Relaxed structures from a DFT study of these cases:
- C on Si's site with added H near the interface of SiO2 on 4H-SiC(11-20)
- C on Si's site near the interface of SiO2 on 4H-SiC(11-20)

They can include metastable forms and reference structures, such as a clean host or a free molecule. Learned potentials proposed many of the starting structures, and made any amorphous part.

A periodic cell (C81H5O57Si105, charge -1), relaxed in HSE06:
248
Lattice="10.6618 0 0 0 10.0772 0 0.455 0.5969 26.1351" pbc="T T T"
C 8.125 2.134 0.543
Si 2.821 0.17 0.641
C 2.849 2.095 0.604
C 6.435 9.542 0.624
Si 8.138 0.229 0.734
C 4.573 7.095 0.669
C 10.072 7.241 0.747
Si 6.366 7.641 0.676
Si 1.048 2.657 0.792
Si 6.353 2.75 0.799
C 0.964 4.552 0.795
C 6.365 4.619 0.842
Si 4.6 5.206 0.75
Si 9.948 5.371 0.803
C 1.098 9.533 0.759
Si 1.195 7.689 0.906
Si 0.148 0.19 2.238
Si 5.468 0.175 2.177
Si 3.723 2.69 2.209
Si 9.042 2.75 2.157
C 7.295 7.131 2.223
Si 9.07 7.789 2.245
C 3.694 9.636 2.206
C 9.037 9.677 2.238
C 0.142 2.074 2.275
C 5.484 2.061 2.28
C 3.716 4.573 2.265
C 9.058 4.641 2.273
Si 1.945 5.18 2.309
Si 7.278 5.245 2.341
Si 3.743 7.731 2.265
C 2.009 7.051 2.381
C 8.15 2.104 3.722
C 6.372 9.644 3.729
Si 2.822 0.187 3.763
Si 8.142 0.217 3.766
C 2.818 2.079 3.756
Si 1.036 2.7 3.811
Si 6.376 2.723 3.809
C 1.059 4.581 3.83
C 6.392 4.604 3.84
Si 4.626 5.217 3.813
Si 9.947 5.225 3.812
C 4.638 7.119 3.782
C 9.944 7.131 3.782
Si 1.061 7.735 3.834
Si 6.402 7.757 3.765
C 1.05 9.626 3.77
Si 0.147 0.186 5.313
Si 5.485 0.197 5.299
C 0.142 2.07 5.327
C 5.489 2.102 5.346
Si 3.709 2.708 5.317
Si 9.034 2.71 5.291
C 9.059 4.576 5.298
C 7.278 7.136 5.28
Si 3.728 7.737 5.319
Si 9.043 7.754 5.314
C 3.71 9.632 5.3
C 9.029 9.646 5.297
C 3.744 4.594 5.354
Si 1.951 5.218 5.364
Si 7.316 5.253 5.417
C 1.954 7.117 5.351
Si 2.804 0.18 6.84
Si 8.131 0.186 6.837
C 2.794 2.072 6.839
C 8.129 2.075 6.83
Si 9.86 5.242 6.845
C 9.952 7.128 6.829
Si 6.393 7.724 6.818
C 6.363 9.616 6.831
Si 1.013 2.713 6.865
Si 6.377 2.747 6.901
C 1.021 4.593 6.862
Si 4.653 5.22 6.912
C 4.608 7.112 6.85
Si 1.048 7.74 6.865
C 1.029 9.633 6.852
C 6.473 4.653 6.954
C 7.627 5.455 7.73
C 8.886 4.655 8.317
C 7.325 6.918 8.251
Si 9.034 7.716 8.345
C 5.454 2.048 8.407
C 10.748 2.094 8.398
Si 3.677 2.682 8.38
Si 8.957 2.746 8.376
C 3.677 4.569 8.406
Si 1.897 5.203 8.396
C 1.92 7.101 8.398
Si 3.698 7.713 8.376
C 3.682 9.605 8.376
C 9.006 9.61 8.368
Si 5.463 10.227 8.371
Si 10.772 10.263 8.38
H 6.765 4.838 9.204
C 2.757 2.045 9.899
C 8.084 2.043 9.917
Si 0.978 2.688 9.938
C 0.963 4.572 9.921
Si 9.822 5.208 9.878
C 4.579 7.053 9.896
C 9.902 7.099 9.906
Si 6.386 7.59 9.853
Si 1.012 7.716 9.919
C 6.348 9.531 9.886
C 0.993 9.614 9.92
Si 2.773 10.228 9.905
Si 8.105 10.221 9.898
Si 6.301 2.637 9.974
Si 4.527 5.164 9.962
C 6.242 4.484 10.099
Si 3.632 2.643 11.436
Si 8.968 2.669 11.448
C 7.266 7.052 11.439
Si 3.686 7.676 11.413
Si 9.027 7.708 11.441
C 3.652 9.565 11.442
C 8.984 9.597 11.441
Si 5.425 10.182 11.432
C 5.401 1.994 11.496
C 10.741 2.061 11.503
C 3.626 4.527 11.483
C 8.994 4.555 11.452
Si 1.868 5.185 11.467
Si 7.217 5.16 11.511
C 1.904 7.08 11.451
Si 10.757 10.239 11.459
C 2.696 2 12.914
C 4.625 6.998 12.892
Si 6.361 7.698 12.935
C 8.05 2.017 12.989
Si 6.29 2.643 13.037
C 1.035 4.595 13.049
Si 4.554 5.121 13.008
Si 9.909 5.204 12.957
C 9.928 7.086 12.991
Si 1.047 7.717 12.996
C 0.972 9.593 12.997
C 6.283 9.585 12.976
Si 2.74 10.199 12.973
Si 8.058 10.196 12.967
Si 0.979 2.697 13.051
C 6.333 4.527 13.062
Si 3.533 2.563 14.431
Si 8.942 2.703 14.432
Si 3.834 7.652 14.382
C 8.999 4.584 14.475
Si 7.245 5.268 14.514
C 7.233 7.128 14.496
C 2.05 7.181 14.523
Si 8.992 7.673 14.507
C 3.688 9.492 14.469
C 8.959 9.528 14.451
Si 10.667 10.191 14.492
C 5.32 2.008 14.564
C 10.687 2.012 14.582
C 3.684 4.467 14.595
Si 1.956 5.3 14.587
Si 5.417 10.189 14.557
H 8.465 9.907 15.352
H 2.848 2.054 15.636
O 4.731 7.247 15.727
O 0.928 5.043 15.821
O 9.67 6.901 15.838
O 0.533 9.441 15.847
O 6.171 9.444 15.818
O 3.03 9.458 15.777
O 5.456 2.669 15.853
O 6.396 4.997 15.888
Si 9.984 5.295 15.896
Si 1.758 8.389 15.94
O 8.431 2.317 15.964
O 0.308 2.415 15.969
Si 4.958 4.252 15.983
Si 6.268 7.8 15.957
Si 9.666 2.796 16.924
O 9.576 4.412 17.206
O 1.645 7.614 17.345
O 4.328 4.565 17.427
O 6.911 7.494 17.425
O 9.686 2.076 18.336
Si 1.707 7.809 18.94
Si 7.141 8.127 18.908
Si 4.537 4.282 18.99
O 8.584 8.877 18.979
O 5.835 9.058 19.148
O 3.28 8.062 19.224
O 4.008 2.819 19.332
O 0.601 8.928 19.338
O 6.098 4.35 19.371
O 3.707 10.447 19.642
O 1.382 6.497 19.841
Si 9.314 2.133 19.901
O 3.717 5.336 19.872
Si 4.39 9.033 19.862
Si 9.813 9.222 19.998
O 7.769 2.496 20.132
O 7.179 7.092 20.14
Si 3.31 1.754 20.286
O 1.722 2.004 20.289
O 9.661 0.676 20.45
Si 6.871 3.723 20.648
O 10.174 3.21 20.736
Si 2.454 5.726 20.789
Si 0.991 3 21.328
O 7.732 4.893 21.331
O 1.735 4.427 21.401
O 9.73 8.435 21.396
O 4.582 8.659 21.419
Si 7.172 6.378 21.59
O 3.742 1.785 21.837
O 5.818 3.254 21.754
O 3.02 6.624 22.015
O 5.657 6.385 22.169
Si 4.404 7.384 22.397
Si 5.025 2.228 22.694
O 8.111 7.04 22.722
O 1.024 2.337 22.809
Si 9 8.382 22.83
O 5.937 0.957 23.015
O 8.011 9.61 23.148
O 4.399 7.907 23.917
Si 7.226 0.692 23.956
O 8.111 2.051 23.959
O 10.145 8.306 23.976
O 4.56 2.934 24.054
O 10.066 3.793 24.081
Si 0.884 3.161 24.194
O 2.254 4.038 24.363
O 7.622 4.58 24.467
Si 8.672 3.326 24.788
Si 3.666 3.684 25.155
Si 3.978 8.364 25.4
Si 10.32 8.997 25.424
O 6.506 10.496 25.405
Si 7.795 5.809 25.542
O 7.468 7.428 25.48
O 3.892 10.001 25.5
O 9.163 10.127 25.542
O 4.346 5.109 25.563
O 0.98 9.976 25.552
O 0.791 2.475 25.656
O 9.405 5.669 25.698
O 2.489 7.764 25.718
H 6.039 2.913 25.765
H 1.947 5.546 26.061
